Calculated properties

Q: What does ωB97M-V//ωB97X-D3(BJ) give for the gas-phase ion-pair formation e⁻ + Ir(iPr-amd)(CO)2 → Ir(CO)2⁻ + iPr-amd⁺ (rearranged) + e⁻ (iPr-amd: N,N'-diisopropylacetamidinato) (remark: not checked against measurements)?
A: The thermodynamic threshold (T = 0 K) is 8.24 eV.

Q: What does scalar-relativistic MP2 give for the isolated neutral Fe–Se diatomic system (lowest-energy electronic solution found, classical scattering integral over the repulsive part of the pair potential, energy as E$_{CM}$) (remark: not checked against measurements; less sure, as one determinant describes the pair poorly; far from CCSD(T), as second order isn't enough)?
A: The momentum transfer cross-section σ$_{mt}$ at a collision energy of 100 eV is 3.61 Å², the momentum transfer cross-section σ$_{mt}$ at a collision energy of 300 eV is 2.31 Å² and the momentum transfer cross-section σ$_{mt}$ at a collision energy of 1000 eV is 1.24 Å².

Q: What does DD-RSH-CAM give for H on C's site in 4H-SiC (P63mc) (on the 2a site with 4 Si neighbours at a mean 1.89 Å)?
A: The (+3/+1) charge transition level above the VBM is 0.98 eV, the (+3/+1) charge transition level below the CBM is 2.36 eV, the (+1/0) charge transition level above the VBM is 2.12 eV, the (+1/0) charge transition level below the CBM is 1.22 eV, the (0/-1) charge transition level above the VBM is 2.73 eV and the (0/-1) charge transition level below the CBM is 0.61 eV.

Task: estimate the TASK on r2SCAN geometries result for β-Ga2O3 (C2/m) with F on 5.56% of the O sites (3.2×10²¹ cm⁻³) (periodic array of neutral dopants, site beside 3 Ga (1 of them tetrahedral), at the undoped r2SCAN lattice, site symmetry m, no spin-orbit coupling) (remark: the same calculation in HSE06 missed its lab check; another form is close in energy, and other methods may prefer it).
Answer: computed doped-minus-undoped band gap difference using the host-like band edges -0.213 eV

Q: What does optB88-vdW//r2SCAN+rVV10 give for the reaction B2H6 → B2H5* + H* (opening one of the surface's Si-Si bonds) on (110)-oriented silicon terminated with one hydrogen per topmost surface atom (1.25 nm² supercell) (remark: not checked against measurements)?
A: The ΔE$_{rxn}$ (separated reactants → adsorbed products) is 0.44 eV.

Task: estimate the PBEsol on r2SCAN geometries result for an La atom inserted into amorphous Ta$_{36}$Si$_{14}$N$_{50}$ (initial guess: largest voids, structure relaxed, mean across sites) (remark: the same calculation in r2SCAN missed its lab check; a learned potential made the glass; other atoms move most in some hops; the glass settled further at some sites; single hops understate the barrier to diffusion).
Answer: energy barrier of the most facile single hop 3.25 eV and E$_{sol}$ at the saddle point of the easiest hop, referenced to bulk La 1.18 eV

Task: estimate the LDA result for non-centrosymmetric orthorhombic HfO$_2$ (Pca2_1) with a cation-site Y fraction of 12.5%, a compensating O-site vacancy fraction of 3.12% and dopant clustering on adjacent sites (Hf$_{28}$Y$_4$O$_{62}$ supercell, zero stress) (remark: not checked against measurements).
Answer: orientationally averaged ε$_∞$ 5.00

Q: What does scalar-relativistic r2SCAN give for an isolated system of two neutral chlorine atoms (spin-polarized (unrestricted), lowest state found)?
A: The ⟨S²⟩ at 1.6 Å is 0.00, the ⟨S²⟩ at 1.8 Å is 0.00 and the ⟨S²⟩ at 2 Å is 0.00.

Q: What does ωB97M-V//r2SCAN+rVV10 give for the reaction HfCp(NMe2)3 → Hf(C5H5)(NMe2)2* + NMe2* (dissociative adsorption) on bare monoclinic HfO$_2$(-111) (1.31 nm² surface cell) (remark: r2SCAN+rVV10 missed its lab check on barriers; a higher saddle may lie on the way; the saddle covers only a later part of the step; the saddle may be that of another motion)?
A: The ΔE$_{TS}$ with reactants at infinite separation as reference is -2.26 eV and the reverse activation energy is 1.02 eV.

Q: What does optB88-vdW//rev-vdW-DF2 give for the reaction MoCl$_4$(g) + 8 SiH$_3$Cl(g) → MoSi$_2$(s) + 6 SiCl$_2$(g) + 12 H$_2$(g) (remark: this method missed its lab check, putting depositions too far uphill)?
A: The reaction energy (electronic) is 4.21 eV, the ΔG$_{rxn}$ (200 °C, each gas at 1 bar) is -1.52 eV, the ΔG$_{rxn}$ (300 °C, each gas at 1 bar) is -2.57 eV and the ΔG$_{rxn}$ (400 °C, each gas at 1 bar) is -3.64 eV.

Q: What does LDA give for AbA/BcB/CaC-stacked 3-layer WS$_2$ (stacking notation starts at the bottom, capitals mark anions) (remark: not checked against measurements)?
A: The E$_{VBM}$ − E$_{vac}$ (top side) is -5.424 eV and the CBM energy referenced to the top-surface vacuum level is -4.326 eV.

Q: What does r2SCAN ΔSCF on r2SCAN+rVV10 geometries give for an N atom (bonded to 2 N, and to Ru of the surface) of intact adsorbed benzotriazole on pristine Ru(0001) (0.99 nm⁻² coverage) (remark: not checked against measurements)?
A: The core-level N 1s binding-energy shift (relative to N bonded to 2 N in gaseous benzotriazole, after adding the adsorbate-free surface's work function) is -1.90 eV, the initial-state part of the N 1s shift (relative to N bonded to 2 N in gaseous benzotriazole, after adding the adsorbate-free surface's work function) is 1.32 eV and the final-state (screening) part of the N 1s shift (relative to N bonded to 2 N in gaseous benzotriazole, after adding the adsorbate-free surface's work function) is -3.22 eV.

Task: estimate the r2SCAN result for an O atom (bonded to 2 In, 1 Ga and 1 Zn; 3.82 Å from the defect) at an O vacancy (charge 0; the missing O was bonded to 2 In, 1 Ga and 1 Zn; nearest metals In at 2.1 Å, Zn at 2.2 Å, In at 2.3 Å, Ga at 2.4 Å and Zn at 3.3 Å) in amorphous form of InGaZnO$_4$ (remark: such values missed their lab check; a learned potential made the glass).
Answer: oxygen-17 quadrupolar coupling C_Q 1.58 MHz and electric-field-gradient (EFG) asymmetry η 0.10

Q: What does rev-vdW-DF2//r2SCAN+rVV10 give for Si$_2$H$_6$(ads) on freestanding ML-MoS$_2$ (not dissociated, surface concentration 0.72E14 cm-2) (remark: not checked against measurements)?
A: The electronic adsorption energy ΔE$_{ads}$, exothermic negative is -0.30 eV.

Q: What does LDA give for La-doped wurtzite Al$_{0.67}$Sc$_{0.33}$N with La on 8.33% of cation sites ((0001) layer, -3% biaxial strain, one quasi-random Al$_{28}$Sc$_{16}$La$_4$N$_{48}$ structure, lowest polarization-inversion path found with no constraint on the path, 48 formula units) (remark: not checked against measurements)?
A: The polarization switching barrier is 56.6 meV per formula unit.

Q: What does r2SCAN on HSE06 geometries give for a complex of a vacant Ga site and Ge on the Ga site (VGa–GeGa) in wurtzite GaN (q = -1, S = 1/2, approximate Cs symmetry)?
A: The net spin magnetization summed over all Ga sites is -0.02 electrons, the net spin magnetization summed over all Ge sites is 0.00 electrons and the net spin magnetization summed over all N sites is 1.02 electrons.